Relaxed structures from a DFT study of the gas-phase abstraction Ru(cymene)(chd) + CH3 → Ru(cyclo[C(CH(CH2)(CH3))CHCHC(CH3)CHCH])(chd) + CH4; chd: 1,3-cyclohexadiene, cymene: p-cymene

They can include metastable forms and fragments. Learned potentials proposed many of the starting structures.

The reactants' complex (17 C, 25 H and 1 Ru atoms, doublet), relaxed in ωB97X-D3(BJ):
43
pbc="F F F"
Ru -0.372 -0.406 -0.41
C -1.386 0.138 -3.573
H -1.3 0.874 -4.389
H -2.453 -0.013 -3.355
H -0.97 -0.816 -3.927
C -0.653 0.62 -2.349
C 0.73 0.319 -2.164
H 1.248 -0.288 -2.91
C 1.424 0.742 -0.998
H 2.479 0.483 -0.877
C 0.763 1.488 0.019
C 1.527 1.973 1.238
H 2.428 1.342 1.314
C 1.981 3.424 1.023
H 1.109 4.093 0.931
H 2.578 3.524 0.103
H 2.592 3.775 1.87
C 0.746 1.818 2.544
H 1.387 2.073 3.403
H -0.128 2.488 2.579
H 0.391 0.785 2.668
C -0.622 1.745 -0.153
H -1.181 2.238 0.643
C -1.327 1.339 -1.331
H -2.394 1.544 -1.423
C 0.031 -2.426 0.072
H 1.027 -2.862 -0.044
C -0.355 -1.718 1.251
H 0.329 -1.583 2.094
C -1.651 -1.103 1.153
H -1.903 -0.398 1.956
C -2.833 -1.898 0.614
H -3.665 -1.204 0.41
H -3.2 -2.602 1.384
C -2.423 -2.642 -0.666
H -2.602 -3.729 -0.572
H -3.029 -2.303 -1.522
C -0.956 -2.375 -0.973
H -0.623 -2.738 -1.954
C 3.313 -1.429 1.58
H 2.444 -1.119 0.996
H 4.215 -0.813 1.597
H 3.286 -2.359 2.151
